DFT results

With PBEsol, we obtain for Ti₇Nb₃(110) surface [C2/m, #12] (film 13.0 angstroms in thickness) a density of states N(E) averaged over approximately EF ± 0.2 eV of 1.515 states/eV per atom. Calculations on Ti2CrRh [P4/mmm] with r2SCAN+rVV10 yield a density of states N(E) averaged over approximately EF ± 0.2 eV of 0.759 states/eV per atom and a mean carrier speed at the Fermi energy of 3.312 10⁵ m/s. Calculations on a (001)-cut slab of MgLa₃Al (~11 Å thick ({110} of the parent tetragonal lattice), outermost La replaced by Sm) with PBEsol yield a density of states N(E) averaged over approximately EF ± 0.2 eV of 2.785 states/eV per atom, a spin polarization near the Fermi level of 65.27 % and a maximum spin magnetic moment on a single atom of 5.856 μB. Calculations on the (110) surface of MnCo5Ga4 [P4/mmm] (4.0 Å film) with PBEsol yield a density of states N(E) averaged over approximately EF ± 0.2 eV of 1.498 states/eV per atom, a spin polarization near the Fermi level of -53.73 % and a maximum spin magnetic moment on a single atom of 3.273 μB. Calculations on Y₄Zn₃Al(10-10) surface [R-3m, #166] (film 7.2 angstroms in thickness) with LDA yield a density of states N(E) averaged over approximately EF ± 0.2 eV of 1.054 states/eV per atom. With r2SCAN+SOC, we obtain for Ti₂Ga₃(110) surface [P4/m, #83] (film 8.8 angstroms in thickness) a density of states N(E) averaged over approximately EF ± 0.2 eV of 0.785 states/eV per atom. Calculations on MgMnGe(100) surface [P4/nmm, #129] (film 7.7 angstroms in thickness) with r2SCAN+rVV10 yield a density of states N(E) averaged over approximately EF ± 0.2 eV of 0.609 states/eV per atom, a spin polarization near the Fermi level of -24.52 % and a maximum spin magnetic moment on a single atom of 3.355 μB. Calculations on Ga₈Sn [I4/mmm, #139] with HSE06 yield a density of states N(E) averaged over approximately EF ± 0.2 eV of 0.348 states/eV per atom. Calculations on a (001)-cut slab of NiAu₂Zn₂ (roughly 11 angstroms thick, using the ordered phase's crystallographic axes, outermost zinc atoms replaced by lithium) with LDA yield a density of states N(E) averaged over approximately EF ± 0.2 eV of 0.404 states/eV per atom. With r²SCAN, we obtain for Ag₉Cu(101) surface [P4/m, #83] (film 6.8 angstroms in thickness) (remark: doubtful: the k-mesh, or the interpolation on it, may be too coarse) a density of states N(E) averaged over approximately EF ± 0.2 eV of 0.257 states/eV per atom. With r2SCAN+rVV10, we obtain for YbNiAl(10-10) surface [P-62m, #189] (film 5.7 angstroms in thickness) (remark: doubtful) a density of states N(E) averaged over approximately EF ± 0.2 eV of 1.891 states/eV per atom. With r2SCAN+D3(BJ)+SOC, we obtain for BaHg₂ [Imma, #74] a density of states N(E) averaged over approximately EF ± 0.2 eV of 0.658 states/eV per atom. With AM05, we obtain for the (100) surface of WRu3 [I4/mmm] (9.5 Å film) a density of states N(E) averaged over approximately EF ± 0.2 eV of 1.008 states/eV per atom. With HSE06, we obtain for the (11-20) surface of Ta4SnC2P [P-6m2] (6.5 Å film) a density of states N(E) averaged over approximately EF ± 0.2 eV of 0.324 states/eV per atom. Calculations on IrPtNi₃Al₅(110) surface [P4mm, #99] (film 8.2 angstroms in thickness) with HSEsol yield a density of states N(E) averaged over approximately EF ± 0.2 eV of 0.330 states/eV per atom. Calculations on CeSbTe [P4/nmm, #129] with PBEsol+SOC yield a density of states N(E) averaged over approximately EF ± 0.2 eV of 2.815 states/eV per atom, a maximum spin magnetic moment on a single atom of 0.494 μB and a maximum on-site orbital magnetic moment (absolute value) of 0.695 μB. Calculations on MoIr₈(100) surface [I4/mmm, #139] (film 8.1 angstroms in thickness) with SG4 yield a density of states N(E) averaged over approximately EF ± 0.2 eV of 1.037 states/eV per atom. With rev-vdW-DF2, we obtain for Nb₂CSi [P6₃/mmc, #194] a density of states N(E) averaged over approximately EF ± 0.2 eV of 0.351 states/eV per atom. With r²SCAN, we obtain for CaAu₂Si₂(100) surface [I4/mmm, #139] (film 8.6 angstroms in thickness) a density of states N(E) averaged over approximately EF ± 0.2 eV of 0.306 states/eV per atom. Calculations on Ta₈V [I4/mmm, #139] with r²SCAN yield a density of states N(E) averaged over approximately EF ± 0.2 eV of 1.352 states/eV per atom. Calculations on the (010) surface of Mg4La2IrRh [Amm2] (4.1 Å film) with optB88-vdW (remark: doubtful) yield a density of states N(E) averaged over approximately EF ± 0.2 eV of 0.635 states/eV per atom. Calculations on TaNb₂Mo₃ [Cmmm, #65] with HSE06 yield a density of states N(E) averaged over approximately EF ± 0.2 eV of 0.599 states/eV per atom. Calculations on MnPd₄(001) surface [I4/m, #87] (film 3.9 angstroms in thickness) with HLE17 (remark: not the ground state) yield a density of states N(E) averaged over approximately EF ± 0.2 eV of 0.349 states/eV per atom, a spin polarization near the Fermi level of 11.60 % and a maximum spin magnetic moment on a single atom of 4.419 μB. Calculations on a (100)-cut slab of Mg₃Pt₇ (thickness ≈ 14 Å, indexed as {110} in the underlying cubic cell, Cd substituted for the outermost Mg) with PBEsol yield a density of states N(E) averaged over approximately EF ± 0.2 eV of 0.664 states/eV per atom. With HSE06, we obtain for Ba₂ZnAl₂(010) surface [Immm, #71] (film 13.7 angstroms in thickness) a density of states N(E) averaged over approximately EF ± 0.2 eV of 0.598 states/eV per atom. With rev-vdW-DF2, we obtain for ScRu₂Bi [Fm-3m, #225] a density of states N(E) averaged over approximately EF ± 0.2 eV of 0.173 states/eV per atom. With PBEsol, we obtain for orthorhombic LaTiO₃(100) surface [Pnma, #62] (film 5.6 angstroms in thickness) a density of states N(E) averaged over approximately EF ± 0.2 eV of 0.532 states/eV per atom. Calculations on ordered YPt₂In₀.₅Ga₀.₅(10-10) surface [P-3m1, #164] (film 3.8 angstroms in thickness) with HSE06 (remark: doubtful) yield a density of states N(E) averaged over approximately EF ± 0.2 eV of 0.483 states/eV per atom. With LDA, we obtain for Nd2Cu2Cd [Cmmm] a density of states N(E) averaged over approximately EF ± 0.2 eV of 6.040 states/eV per atom, a spin polarization near the Fermi level of 90.08 % and a maximum spin magnetic moment on a single atom of 3.353 μB. With r²SCAN, we obtain for ordered Hf₀.₅Ti₀.₅N(001) surface [I4₁/amd, #141] (film 4.4 angstroms in thickness) a density of states N(E) averaged over approximately EF ± 0.2 eV of 0.516 states/eV per atom. Calculations on TiRhCoZn(110) surface [F-43m, #216] (film 10.4 angstroms in thickness) with LDA yield a density of states N(E) averaged over approximately EF ± 0.2 eV of 0.597 states/eV per atom. With PBEsol, we obtain for the (101) surface of Au5Cu4Ge [P4/mmm] (9.2 Å film) (remark: doubtful) a density of states N(E) averaged over approximately EF ± 0.2 eV of 0.309 states/eV per atom.